crystal; case; functional; remark; result
transition state for the gas-phase protolysis reaction RhF6 + H2O2 → Rh(OOH)F5 + HF; S = 3/2; ωB97X-D3(BJ); -; "interatomic distance R(H-F) of the incipient bond 0.94 Å; forming-bond H-F Mayer BO 0.93"
MoO2Cl2 + HF → MoO(OH)Cl2F addition transition state in the gas phase; on the singlet potential energy surface; ωB97X-D3(BJ); -; "breaking H–F bond length 1.29 Å; Mayer bond order of the scissile hydrogen–fluorine bond 0.33; interatomic distance R(Mo-F) of the incipient bond 2.19 Å; forming-bond Mo-F Mayer BO 0.43; interatomic distance R(H-O) of the incipient bond 1.13 Å; forming-bond H-O Mayer BO 0.59"
complex between the products Pt(NH2)4F2 and HF of the gas-phase Pt(NH2)3F3 + NH3 protolysis; calculated as a singlet; ωB97X-D3(BJ); spin-contaminated; "H–F distance (bond formed in the reaction) 0.99 Å; H-F MBO (bond formed on reaction) 0.79"
complex between the products AlBrF2 and HF of the gas-phase AlF3 + HBr protolysis; calculated as a singlet; ωB97X-D3(BJ); -; "H–F distance (bond formed in the reaction) 0.95 Å; H-F MBO (bond formed on reaction) 0.89"